Formula & System & Method & Result \\
\hline
splitting of Mo(CO)(NO)* into co-products Mo(NO)* and CO* on the (110) face of molybdenum & - & harmonic transition-state theory on RPBE//rev-vdW-DF2 & base-10 logarithm of the forward reaction rate constant in s⁻¹ at 200 °C 0.4; base-10 logarithm of the forward reaction rate constant in s⁻¹ at 300 °C 2.6; base-10 logarithm of the forward reaction rate constant in s⁻¹ at 400 °C 4.1 \\
the reaction RuO(acac)* → RuO* + acac* on Ru(10-15) & acac: acetylacetonate & harmonic transition-state theory on RPBE//rev-vdW-DF2 & base-10 logarithm of the forward reaction rate constant in s⁻¹ at 200 °C 5.5; base-10 logarithm of the forward reaction rate constant in s⁻¹ at 300 °C 6.9; base-10 logarithm of the forward reaction rate constant in s⁻¹ at 400 °C 7.9; log10 of the backward rate constant in site⁻¹ s⁻¹ at 300 °C and unit coverages 2.6 \\